Simulation summary

crystal & symmetry & case & method & remark & result \\
\hline
wurtzite GaN & P63mc & Cd on Ga's site next to interstitial Ga, charge 0, atom: Ga with 3 N at 1.93 to 2.07 Å, 5 Ga at 2.27 to 2.59 Å and 1 Cd at 2.71 Å, part of the defect & PBEsol ΔSCF on r²SCAN geometries & such values missed their lab check, which had only other elements & Ga 2p BE shift vs. pristine crystal 0.08 eV \\
indium gallium oxide (amorphous, 2 In per 1 Ga) & - & Ga atom (with a share of the trapped electrons; neighbours O at 1.85, 1.88 and 1.90 Å; nearest metal In at 2.62 Å; 2.1 Å from the defect) at an O vacancy holding one H (charge -1; as H on metal; the missing O was bonded to 1 In and 2 Ga; nearest metals In at 1.5 Å, Ga at 2.1 Å, Ga at 2.1 Å, In at 3.2 Å and Ga at 3.4 Å) & r²SCAN ΔSCF & not checked against measurements; a learned potential made the glass; the structure isn't a minimum in HSE06; it may ionize in a larger cell; metals trap two of the electrons, and in HSE06 such forms are almost never as stable as charge +1; without the cell's charged background, about 0.2 eV higher per unit of positive charge & Ga 2p BE shift vs. mean Ga BE of the defect-free film -0.64 eV \\
a-InGaZnO (In:Ga:Zn = 1:1:4) & - & Ga atom (neighbours O at 1.83, 1.85 and 1.87 Å; H at 1.61 Å; nearest metal Zn at 3.02 Å; 1.61 Å from the defect) at an O vacancy holding one H (charge +1; as H on metal; the missing O was bonded to 2 Ga and 2 Zn; nearest metals Ga at 1.8 Å, Ga at 1.9 Å, Zn at 2.5 Å, Zn at 2.7 Å and Zn at 3.3 Å) & LAK ΔSCF on r²SCAN geometries & not checked against measurements; a learned potential made the glass; includes a lasting rearrangement of the glass; without the cell's charged background, about 0.2 eV higher per unit of positive charge & Ga 2p BE shift vs. mean Ga BE of the defect-free film 0.29 eV \\
monoclinic Ga$_2$O$_3$ & - & selenium replacing oxygen, charge +2, on the O site with 3 Ga at 1.84 to 1.94 Å, atom: Ga with 3 O at 1.80 to 1.84 Å and 1 Se at 2.35 Å, 2.4 Å from the defect & HSE06 ΔSCF on r²SCAN geometries & such values missed their lab check, which had only other elements & Ga 2p binding energy shift with respect to the corresponding site in the pristine bulk 0.99 eV; Ga 2p BE shift referenced to the mean over Ga sites in the pristine host 1.03 eV \\
indium gallium oxide (amorphous, 1 In per 2 Ga) & - & Ga atom (with a share of the trapped electrons; neighbours O at 1.84, 1.89 and 1.94 Å; nearest metal In at 2.74 Å; 1.8 Å from the defect) at an O vacancy (charge 0; the missing O was bonded to 2 In and 1 Ga; nearest metals In at 1.8 Å, Ga at 1.8 Å, In at 2.5 Å, Ga at 3.6 Å and Ga at 3.6 Å) & LAK ΔSCF on r²SCAN geometries & not checked against measurements; a learned potential made the glass & Ga 2p BE shift vs. mean Ga BE of the defect-free film -0.51 eV \\
gallium zinc oxide (amorphous, 1 Ga per 1 Zn) & - & Ga atom (neighbours O at 1.81, 1.82 and 1.88 Å; H at 1.60 Å; nearest metal Ga at 3.14 Å; 1.6 Å from the defect) at interstitial H (charge -1; as H on metal; nearest metals Ga at 1.6 Å, Zn at 1.7 Å, Zn at 2.7 Å, Ga at 2.7 Å and Ga at 3.2 Å) & HSE06 ΔSCF on r²SCAN geometries & not checked against measurements; a learned potential made the glass; usually not the lowest form at this charge; includes a lasting rearrangement of the glass; without the cell's charged background, about 0.2 eV higher per unit of positive charge & Ga 2p BE shift vs. mean Ga BE of the defect-free film 0.18 eV \\
a-InGaZnO (In:Ga:Zn = 5:1:6) & - & metal with a share of the trapped electrons at an O vacancy holding one H (charge -1; with two electrons trapped on metals) & r²SCAN ΔSCF & not checked against measurements; a learned potential made the glass; without the cell's charged background, about 0.2 eV higher per unit of positive charge; most sites may ionize in a larger cell; most sites are probably less stable than at charge +1 & average Ga 2p binding energy shift for 5 sites occupied by Ga, with respect to the Ga average in the defect-free film -0.57 eV; minimum Ga 2p core-level binding-energy shift over 5 Ga sites (relative to the Ga mean in the defect-free film) -0.86 eV; shift in Ga 2p core-electron binding energy (ΔCEBE) from the Ga average of the film without defects, maximum of 5 gallium sites -0.20 eV; average Zn 2p binding energy shift for 11 sites occupied by Zn, with respect to the Zn average in the defect-free film -0.13 eV; minimum Zn 2p core-level binding-energy shift over 11 Zn sites (relative to the Zn mean in the defect-free film) -0.50 eV; shift in Zn 2p core-electron binding energy (ΔCEBE) from the Zn average of the film without defects, maximum of 11 zinc sites 0.29 eV \\
wurtzite AlN & No. 186 & complex of boron replacing aluminum and gallium replacing aluminum, charge 0, atom: Ga with 4 N at 1.92 to 1.99 Å, part of the defect & r²SCAN ΔSCF & such values missed their lab check, which had only other elements & Ga 2p binding energy minus that of gallium substituting for aluminum in charge state 0 0.00 eV; initial-state term of ΔE$_B$(Ga 2p) (reference: Ga on the Al site, defect charge 0) 0.02 eV; final-state component of the Ga 2p CLS (vs. Ga_Al with q = 0) -0.02 eV \\
indium gallium oxide (amorphous, 1 In per 5 Ga) & - & Ga atom (neighbours O at 1.80, 1.85 and 1.86 Å; H at 1.68 Å; nearest metal Ga at 3.08 Å; 1.68 Å from the defect) at an O vacancy holding two H (charge 0; as two H on metals; the missing O was bonded to 3 Ga; nearest metals Ga at 1.9 Å, Ga at 2.0 Å, Ga at 2.1 Å, Ga at 3.7 Å and Ga at 3.9 Å) & LAK ΔSCF on r²SCAN geometries & not checked against measurements; a learned potential made the glass & Ga 2p BE shift vs. mean Ga BE of the defect-free film 0.28 eV \\
SiO$_2$ on (1-100) GaN & - & Ga atom (bonded to 1 O at 1.87 Å and 3 N at 1.92 to 2.07 Å; 2.8 Å from the defect's centre; 1.6 Å into the GaN from the interface) at an N vacancy with added 2 H (charge 0; spin moment 1 μB; 0.3 Å into the amorphous SiO2 from the interface) in a stack & PBEsol ΔSCF on HSE06 geometries & atoms' shifts narrowly missed their lab check; one small model of the interface; the mean of any spin-split line; atoms move off their sites; a lower structure may be missing & Ga 2p binding energy shift with respect to the same atom without the defect -0.17 eV \\
amorphous HfO2 on amorphous InGaZn4O7 & - & Ga atom (bonded to 3 O at 1.84 to 1.97 Å; 1.5 Å from the defect's centre; 3.8 Å into the amorphous InGaZn4O7 from the interface) at an O vacancy (charge 0; 2.7 Å into the amorphous InGaZn4O7 from the interface) in a stack & HSE06 ΔSCF & atoms' shifts narrowly missed their lab check; one small model of the interface & Ga 2p binding energy shift with respect to the same atom without the defect -0.35 eV \\
amorphous Ga-Zn oxide (Ga:Zn = 5:1) & - & Ga atom (with a share of the trapped electrons; neighbours O at 1.90, 1.93 and 1.95 Å; nearest metal Ga at 2.41 Å; 3.92 Å from the defect) at interstitial H (charge -1; as a hydroxyl; nearest metals Zn at 2.5 Å, Ga at 2.5 Å, Ga at 2.6 Å, Ga at 2.6 Å and Ga at 2.8 Å) & LAK ΔSCF on r²SCAN geometries & not checked against measurements; a learned potential made the glass; metals trap two of the electrons; without the cell's charged background, about 0.2 eV higher per unit of positive charge & Ga 2p BE shift vs. mean Ga BE of the defect-free film -0.27 eV \\
amorphous In-Ga-Zn oxide (In:Ga:Zn = 1:3:2) & - & Ga atom (neighbours O at 1.82, 1.84 and 1.86 Å; H at 1.60 Å; nearest metal Zn at 2.99 Å; 1.6 Å from the defect) at an O vacancy with one H 2.2 Å away (charge -1; as H on metal; the missing O was bonded to 3 Ga; the metals nearest to the vacant site are Ga at 1.6 Å, Ga at 1.6 Å, Ga at 2.5 Å, Ga at 3.2 Å and Ga at 3.3 Å) & HSE06 ΔSCF on r²SCAN geometries & not checked against measurements; a learned potential made the glass; metals trap two of the electrons, and in HSE06 such forms are almost never as stable as charge +1; without the cell's charged background, about 0.2 eV higher per unit of positive charge & Ga 2p BE shift vs. mean Ga BE of the defect-free film -0.29 eV \\
glassy InGaZnO$_4$ & - & Ga atom (with a share of the trapped electrons; neighbours O at 1.85, 1.93 and 1.94 Å; nearest metal Zn at 2.40 Å; 1.7 Å from the defect) at an O vacancy holding one H (charge -1; as H on metal; the missing O was bonded to 1 In, 1 Ga and 1 Zn; nearest metals Ga at 1.7 Å, Zn at 1.7 Å, In at 2.4 Å, Ga at 2.6 Å and In at 2.9 Å) & HSE06 ΔSCF on r²SCAN geometries & not checked against measurements; a learned potential made the glass; it may ionize in a larger cell; metals trap two of the electrons, and in HSE06 such forms are almost never as stable as charge +1; without the cell's charged background, about 0.2 eV higher per unit of positive charge & Ga 2p BE shift vs. mean Ga BE of the defect-free film -1.24 eV \\
a-SiO$_2$ on a-InGaZnO$_4$ & - & Ga atom (bonded to 5 O at 1.87 to 2.07 Å; bonded to the added O; 2.9 Å into the amorphous InGaZnO4 from the interface) at interstitial O (charge -2; 4.4 Å into the amorphous InGaZnO4 from the interface) in a stack & HSE06 ΔSCF & atoms' shifts narrowly missed their lab check; one small model of the interface; atoms move off their sites & Ga 2p binding energy shift relative to the average inside the defect-free amorphous InGaZnO$_4$ -0.98 eV \\
a-InGaZnO (In:Ga:Zn = 1:4:1) & - & Ga atom (neighbours O at 1.77, 1.80 and 1.82 Å; nearest metal Zn at 3.12 Å; 2.39 Å from the defect) at an O vacancy (charge +2; the missing O was bonded to 1 In, 1 Ga and 1 Zn; nearest metals Ga at 2.4 Å, Zn at 2.6 Å, In at 2.6 Å, Ga at 2.8 Å and Ga at 2.9 Å) & HSE06 ΔSCF on r²SCAN geometries & not checked against measurements; a learned potential made the glass; without the cell's charged background, about 0.2 eV higher per unit of positive charge & Ga 2p BE shift vs. mean Ga BE of the defect-free film 1.49 eV \\
coherent epitaxial film of Al$_{0.25}$Ga$_{0.75}$N on the (0001) surface of GaN & - & Ga atom (bonded to 3 N at 1.86 to 1.87 Å; 2.4 Å from the defect's centre; 3.4 Å into the GaN from the interface at the Ga face (0001) of GaN) at an N vacancy (charge +3; 4.2 Å into the GaN from the interface at the Ga face (0001) of GaN) in a stack & HSE06 ΔSCF & atoms' shifts narrowly missed their lab check; one small model of the interface; the alloy is an ordered stand-in & Ga 2p binding energy shift with respect to the same atom without the defect 1.95 eV \\
amorphous In-Ga-Zn oxide (In:Ga:Zn = 2:1:2) & - & Ga atom (with a share of the trapped electrons; neighbours O at 1.92, 1.94 and 2.01 Å; nearest metal Zn at 2.49 Å; 1.58 Å from the defect) at an O vacancy (charge 0; the missing O was bonded to 2 In, 1 Ga and 1 Zn; nearest metals Zn at 1.5 Å, Ga at 1.6 Å, In at 2.7 Å, In at 2.7 Å and Zn at 3.2 Å) & LAK ΔSCF on r²SCAN geometries & not checked against measurements; a learned potential made the glass & Ga 2p BE shift vs. mean Ga BE of the defect-free film -0.28 eV \\
amorphous Ga-Zn oxide (Ga:Zn = 2:1) & - & Ga atom (with a share of the trapped electrons; neighbours O at 1.90, 1.92 and 1.97 Å; nearest metal Ga at 2.52 Å; 4.04 Å from the defect) at interstitial H (charge -1; as a hydroxyl; nearest metals Zn at 2.3 Å, Ga at 2.5 Å, Ga at 3.1 Å, Zn at 3.4 Å and Ga at 3.4 Å) & LAK ΔSCF on r²SCAN geometries & not checked against measurements; a learned potential made the glass; metals trap two of the electrons; without the cell's charged background, about 0.2 eV higher per unit of positive charge & Ga 2p BE shift vs. mean Ga BE of the defect-free film -0.47 eV \\
zinc-blende GaAs & F-43m & N on As's site next to Te on As's site, charge +1, atom: Ga with 1 N at 2.03 Å, 2 As at 2.48 Å and 1 Te at 2.74 Å, 2.0 Å from the defect & PBEsol ΔSCF on r²SCAN geometries & such values missed their lab check, which had only other elements; one k-point can split like atoms by about 0.3 eV & Ga 2p BE shift vs. pristine crystal 0.67 eV \\
amorphous In-Ga-Zn oxide (In:Ga:Zn = 3:1:2) & - & Ga atom (with a share of the trapped electrons; neighbours O at 1.87, 1.88 and 1.91 Å; nearest metal In at 2.73 Å; 2.6 Å from the defect) at interstitial H (charge -1; as a hydroxyl; nearest metals Ga at 2.6 Å, In at 2.7 Å, In at 2.7 Å, Zn at 2.8 Å and Zn at 2.8 Å) & HSE06 ΔSCF on r²SCAN geometries & not checked against measurements; a learned potential made the glass; metals trap two of the electrons, and in HSE06 such forms are almost never as stable as charge +1; includes a lasting rearrangement of the glass; without the cell's charged background, about 0.2 eV higher per unit of positive charge & Ga 2p BE shift vs. mean Ga BE of the defect-free film -0.22 eV \\
amorphous In-Ga-Zn oxide (In:Ga:Zn = 3:2:1) & - & Ga atom (neighbours O at 1.87, 1.87 and 1.95 Å; H at 1.61 and 2.00 Å; nearest metal Zn at 3.17 Å; 1.61 Å from the defect) at an O vacancy holding two H (charge 0; as two H on metals; the missing O was bonded to 1 In, 1 Ga and 1 Zn; nearest metals Ga at 1.8 Å, Zn at 1.9 Å, In at 2.2 Å, Ga at 3.2 Å and Ga at 3.5 Å) & LAK ΔSCF on r²SCAN geometries & not checked against measurements; a learned potential made the glass & Ga 2p BE shift vs. mean Ga BE of the defect-free film -0.13 eV \\
a-Al$_2$O$_3$ on a-InGaZnO$_4$ & - & Ga atom (bonded to 4 O at 1.82 to 1.92 Å; 2.3 Å from the defect's centre; 1.2 Å into the amorphous InGaZnO4 from the interface) at an O vacancy with added H and F (charge +2; 0.6 Å into the amorphous InGaZnO4 from the interface) in a stack & PBEsol ΔSCF on HSE06 geometries & atoms' shifts narrowly missed their lab check; one small model of the interface; includes a wider rearrangement of the stack; an unsure alignment & Ga 2p binding energy shift relative to the average inside the defect-free amorphous InGaZnO$_4$ 0.74 eV; initial-state (IS) core-level shift ΔE$_{IS}$ of Ga 2p, with the mean binding energy inside the defect-free amorphous InGaZnO$_4$ taken as zero 0.66 eV; core-hole relaxation contribution to the Ga 2p chemical shift vs. the defect-free a-InGaZnO$_4$ interior average 0.08 eV \\
a-InGaZnO (In:Ga:Zn = 1:3:6) & - & Ga atom (with a share of the trapped electrons; neighbours O at 1.84, 1.85 and 1.86 Å; nearest metal Ga at 2.43 Å; 1.61 Å from the defect) at an O vacancy (charge 0; the missing O was bonded to 2 Ga and 1 Zn; nearest metals Ga at 1.5 Å, Ga at 1.6 Å, Zn at 2.4 Å, Ga at 3.3 Å and Zn at 3.5 Å) & HSE06 ΔSCF on r²SCAN geometries & not checked against measurements; a learned potential made the glass & Ga 2p BE shift vs. mean Ga BE of the defect-free film -0.64 eV \\
4H-SiC & - & complex of gallium replacing silicon and vanadium replacing silicon, 4H polytype, charge 0, on the Si site with 4 C at 1.89 to 1.90 Å and the Si site with 4 C at 1.88 to 1.89 Å, atom: Ga with 4 C at 1.98 to 2.05 Å, part of the defect & PBEsol ΔSCF on r²SCAN geometries & such values missed their lab check, which had only other elements & Ga 2p binding energy minus that of gallium substituting for silicon in charge state -1 0.58 eV \\
a-Al$_2$O$_3$ on a-In$_3$GaZn$_2$O$_8$ & - & Ga atom (bonded to 4 O at 1.91 to 2.08 Å and 1 N at 2.04 Å; bonded to the added N; 1.0 Å into the amorphous In3GaZn2O8 from the interface) at an O vacancy with added N (charge +1; 0.1 Å into the amorphous In3GaZn2O8 from the interface) in a stack & PBEsol ΔSCF on HSE06 geometries & atoms' shifts narrowly missed their lab check; one small model of the interface & Ga 2p binding energy shift with respect to the same atom without the defect 0.15 eV; initial-state Ga 2p binding energy shift relative to the same atom in the defect-free structure 0.28 eV; final-state term of ΔE$_B$(Ga 2p) relative to the same atom in the defect-free model -0.13 eV \\
indium gallium oxide (amorphous, 1 In per 1 Ga) & - & Ga atom (neighbours O at 1.79, 1.83, 1.85 and 1.89 Å; nearest metal In at 2.87 Å), quenched, defect-free, sample ID 5 & r²SCAN ΔSCF & not checked against measurements; a learned potential made the glass & Ga 2p BE shift vs. mean Ga BE of the defect-free film -0.36 eV \\
amorphous In-Ga-Zn oxide (In:Ga:Zn = 2:3:1) & - & random atom, defect-free & HSE06 ΔSCF on r²SCAN geometries & not checked against measurements; a learned potential made the glass & mean Ga 2p binding energy of 16 sites minus that of all Ga atoms in the defect-free film 0.09 eV; ΔBE(Ga 2p) relative to the Ga mean in the defect-free film (min of 16 sites) -0.47 eV; highest of 16 site-resolved gallium 2p binding-energy shifts, with the gallium mean in the defect-free film taken as zero 0.52 eV; 1-standard-deviation spread of the Ga 2p XPS chemical shift over 16 sites 0.28 eV; Ga 2p core-level shift (CLS) averaged over the 12 sites with 4 O as bonded neighbours and referenced to the mean Ga binding energy in the defect-free film 0.07 eV; Ga 2p core-level shift (CLS) averaged over the 4 sites with 5 O as bonded neighbours and referenced to the mean Ga binding energy in the defect-free film 0.15 eV \\
gallium zinc oxide (amorphous, 1 Ga per 2 Zn) & - & Ga atom (neighbours O at 1.80, 1.87, 1.89 and 1.89 Å; nearest metal Zn at 2.96 Å; 3.85 Å from the defect) at interstitial H (charge +1; as a hydroxyl; nearest metals Zn at 2.4 Å, Zn at 2.5 Å, Ga at 2.6 Å, Zn at 2.7 Å and Ga at 3.4 Å) & HSE06 ΔSCF on r²SCAN geometries & not checked against measurements; a learned potential made the glass; includes a lasting rearrangement of the glass; without the cell's charged background, about 0.2 eV higher per unit of positive charge & Ga 2p BE shift vs. mean Ga BE of the defect-free film -0.04 eV \\